Calculated properties

1. O-vacancy–2H complex near the interface of an amorphous HfO2 overlayer on monolayer WS2, at a depth of 1.1 Å in amorphous HfO2 from interface 1: HSE06+D3(BJ) (remark: one site in one model; one charge is only metastable; the passivant doesn't stay bonded at the defect; the defect moves or rebonds away from this site; this method missed its lab check) +4/+3 transition energy above the valence-band top of single-layer WS2 3.12 eV
2. the reaction CH3O* → HCHO* + H* on N-terminated ε-TaN(10-11): rev-vdW-DF2 (remark: not checked against measurements) reaction energy for separately adsorbed reactants and products -0.67 eV
3. Be/Hf co-substituted wurtzite AlN with cation-site fractions of 8.33% Be and 8.33% Hf, zero stress, one Al40Be4Hf4N48 SQS supercell, best unconstrained minimum-energy path found for switching 48 f.u.: HSE06 on r2SCAN+rVV10 geometries computed electronic band gap (at the transition state) 3.33 eV
4. CH2OH adsorbed on Mo(321) precovered with 9.0 CO per nm², 1.11 nm² cell: rev-vdW-DF2 (remark: the layer rearranges into a higher form than its reference, and a lower one may exist; the layer has a lower arrangement that the search missed; the search may have missed a lower arrangement of the layer) q_ads (Bader) -0.30 e, ΔΦ (after minus before adsorption) -0.29 eV, highest adsorbate normal-mode frequency (harmonic approximation) 3257 cm^-1
5. α-quartz silicon dioxide, Ga–Sn defect pair (Ga_Si–Sn_Si), charge 0, spin 1/2, about C1 symmetry, nucleus: Si with 4 O at 1.60 to 1.62 Å, 4.68 Å from the atom with the most spin: r2SCAN on HSE06 geometries (remark: the isotropic part lacks core polarization) ²⁹Si a_iso 0.72 MHz, axial spin-dipolar term b of the ²⁹Si A-tensor (A∥ = a_iso + 2b) -0.10 MHz
6. amorphous InGaZnO4 cooled from the melt at 270 K/ps, O atom (of those within 4 Å) whose 1s level changes most at an O vacancy (charge 0): r2SCAN with half a core hole (remark: such values missed their lab check; a learned potential made the glass; some sites may ionize in a larger cell; some sites aren't minima in HSE06; some sites include a lasting rearrangement of the glass) arithmetic mean of the oxygen K-edge onsets of 32 sites (defined at 0.25 Mb, 1 eV spectral broadening, energy axis calibrated with the measured ZnO peak) 531.51 eV, minimum O K-edge absorption onset over 32 sites (cross-section threshold 0.25 Mb, 1 eV broadening, calibrated to the measured ZnO peak) 530.24 eV, 32-site maximum of the O K-shell photoabsorption threshold Eth (0.25 Mb crossing, 1 eV smearing, calibrated to the experimental ZnO peak position) 533.28 eV, SD (1σ) of the O K-edge XANES onset energy over 32 sites 0.68 eV, O K-edge absorption onset averaged over the 3 sites bonded to 2 Ga and 1 Zn (0.25 Mb threshold, 1 eV broadening, calibrated to the measured ZnO peak) 532.53 eV, onset energy E_onset of the O K absorption edge at 0.25 Mb (average of the 3 sites with a first coordination shell of 2 In, 1 Ga and 1 Zn, 1 eV broadening, calibrated against the measured ZnO peak) 531.28 eV
7. Mo substituting for Al at the (211) twin boundary in θ-CuAl2, one solute atom per 0.74 nm²: r2SCAN (remark: not checked against measurements) lowest segregation energy, referenced to a substitutional site in bulk CuAl2 (negative values favour segregation) -0.88 eV
8. vapor-phase conversion of RhCl3 to Rh(CH3N(CH3)NH)Cl2 by protonolysis with (CH3)2NNH2 (byproduct HCl): PBE0-D3(BJ)//ωB97X-D3(BJ) (remark: the same calculation in ωB97M-V missed its lab check on activation energies; the saddle lies below the separated products; a ground state's spin is unsure) singlet TS enthalpy relative to isolated reactants (T = 298 K) -148.9 kJ mol⁻¹
9. fluorite calcium fluoride, Y–H defect pair (Y_Ca–H_i), charge 0, C4v symmetry, local vibrational mode: the highest of 3, mainly a stretch of Y-H: HSE06 at r2SCAN's lattice harmonic vibrational wavenumber 1068 cm^-1
10. HF–HCl mixed-etchant cleavage of the Si-O bond of Si(OH)2F-OH in aqueous solution, 3 more waters included explicitly, 1 mol dm⁻³ etchant with its components already associated, proceeds associatively: LC-ωPBE-D3(BJ)/SMD//B3LYP-D4 (remark: this method missed its lab check; in ωB97M-V/SMD it lies below a neighboring minimum, so is no barrier from that side) ΔG‡(TS2, H transfer) measured from the separated reactants at 25 °C 23.2 kJ mol⁻¹
11. wurtzite aluminum nitride in P6_3mc, Ca–Ca defect pair (Ca_Al–Ca_Al), charge -1, spin 1/2, about Cs symmetry, nucleus: Al with 4 N at 1.87 to 1.90 Å, 4.5 Å from the atom with the most spin, mean of 2 alike: HSE06 (remark: the isotropic part lacks core polarization) ²⁷Al isotropic hyperfine coupling constant 3.01 MHz, ²⁷Al anisotropic hyperfine constant b (A∥ = a + 2b) 1.29 MHz
12. free sheet of graphene, one impact of a neutral 25 eV Cl atom, normal incidence, impact parameters 1.10 Å and 1.11 Å to two topmost C atoms, T = 0 K, at maximum force on the projectile: RPBE on r2SCAN geometries (remark: not checked against measurements; one trajectory, not a mean) potential energy change ΔE_pot from the resting slab and far-off projectile 13.96 eV
13. polar o-phase (Pca21) Hf0.5Zr0.5O2 (111) layer between two grounded Ir (111) contacts, 6 cation planes thick, ordered alloy, fcc Ir strained to fit the film, abrupt single-domain model, polarization counted from cubic fluorite, polarized from bottom to top, with one O vacancy in the outermost layer at the bottom interface, one per 45 Å², neutral cell, planes counted from the interface that the polarization points away from: r2SCAN+rVV10 (remark: not checked against measurements) average Bader charge of the cations in cation plane 1 2.55 e, average Bader charge of the cations in cation plane 2 2.67 e, average Bader charge of the cations in cation plane 3 2.67 e, average Bader charge of the cations in cation plane 4 2.67 e, average Bader charge of the cations in cation plane 5 2.67 e, average Bader charge of the cations in cation plane 6 2.55 e
14. rutile TiO2 with 1 Sc for Ti and 1 V for Ti in 16 formula units, lowest arrangement found, stress-free, space group Cm, the ideal rutile cell's axes a ≤ b: r2SCAN+rVV10 (remark: not checked against measurements; the cell is polar, so this may be a frozen ferroelectric's response; undoped rutile TiO2 comes out much too soft; includes local shifts around the defects) P_ion (formal charges) 6.9 μC cm⁻²
15. gaseous MgMeCl, name: chloro(methyl)magnesium: binary-encounter-Bethe (BEB) theory on G0W0 levels//ωB97X-D3(BJ) (remark: not checked against measurements) electron-impact ionization rate constant (Maxwellian EEDF, Te = 2 eV) 2.9e-16 m³/s, electron-impact ionization rate constant (Maxwellian EEDF, Te = 3 eV) 2.5e-15 m³/s, electron-impact ionization rate constant (Maxwellian EEDF, Te = 5 eV) 1.6e-14 m³/s, electron-impact ionization rate constant (Maxwellian EEDF, Te = 10 eV) 7.8e-14 m³/s
16. gas-phase reaction Cu(iPr-fmd) → Cu + iPr-fmd, iPr-fmd: N,N'-diisopropylformamidinato: CCSD(T)//PBE0-D3(BJ) (remark: not checked against measurements; the program warned about an electronic state) bond dissociation enthalpy at 298 K 291.6 kJ mol⁻¹